Simulation summary

CO2 on the mixed aluminum/scandium-terminated Al3Sc (111) surface by detailed balance with unit sticking on rev-vdW-DF2 (remark: this method missed its lab check on binding energies) → log10(k_d/s⁻¹) for desorption at 200 °C 3.9, log10(k_d/s⁻¹) for desorption at 300 °C 6.1, log10(k_d/s⁻¹) for desorption at 400 °C 7.7
CH3CCH on Si-terminated C54-TiSi2(111) by detailed balance with unit sticking on rev-vdW-DF2 (remark: this method missed its lab check on binding energies) → log10(k_d/s⁻¹) for desorption at 200 °C -6.6, log10(k_d/s⁻¹) for desorption at 300 °C -2.4, log10(k_d/s⁻¹) for desorption at 400 °C 0.5
N2H4 adsorbed on the Ir(211) surface by detailed balance with unit sticking on rev-vdW-DF2 (remark: this method missed its lab check on binding energies) → log10(k_d/s⁻¹) for desorption at 200 °C -4.2, log10(k_d/s⁻¹) for desorption at 300 °C -0.5, log10(k_d/s⁻¹) for desorption at 400 °C 2.0
CH3Cl adspecies on the Si termination of tetragonal MoSi2(112) by detailed balance with unit sticking on r²SCAN+rVV10//rev-vdW-DF2 (remark: the same calculation in rev-vdW-DF2 missed its lab check on binding energies) → log10(k_d/s⁻¹) for desorption at 200 °C 10.7, log10(k_d/s⁻¹) for desorption at 300 °C 11.2, log10(k_d/s⁻¹) for desorption at 400 °C 11.6
MoI4/Mo5Si3(110) (Si-terminated) by detailed balance with unit sticking on rev-vdW-DF2 (remark: this method missed its lab check on binding energies; some starts fell apart, so it may be short-lived) → log10(k_d/s⁻¹) for desorption at 200 °C -19.8, log10(k_d/s⁻¹) for desorption at 300 °C -13.1, log10(k_d/s⁻¹) for desorption at 400 °C -8.5
cyclo[CH(CH2CH3)CH2CH2CH2CH2] surface species on ruthenium (10-15) by detailed balance with unit sticking on r²SCAN+rVV10//rev-vdW-DF2 (remark: the same calculation in rev-vdW-DF2 missed its lab check on binding energies) → log10(k_d/s⁻¹) for desorption at 200 °C 2.4, log10(k_d/s⁻¹) for desorption at 300 °C 5.0, log10(k_d/s⁻¹) for desorption at 400 °C 6.7
CH3NCH2 adsorbed on the Cu(111) surface by detailed balance with unit sticking on r²SCAN+rVV10//rev-vdW-DF2 (remark: the same calculation in rev-vdW-DF2 missed its lab check on binding energies) → log10(k_d/s⁻¹) for desorption at 200 °C 6.8, log10(k_d/s⁻¹) for desorption at 300 °C 8.4, log10(k_d/s⁻¹) for desorption at 400 °C 9.5
WI4 adsorbed on the W(110) surface by detailed balance with unit sticking on optB88-vdW//rev-vdW-DF2 (remark: the same calculation in rev-vdW-DF2 missed its lab check on binding energies; some starts fell apart, so it may be short-lived) → log10(k_d/s⁻¹) for desorption at 200 °C -54.1, log10(k_d/s⁻¹) for desorption at 300 °C -41.5, log10(k_d/s⁻¹) for desorption at 400 °C -32.6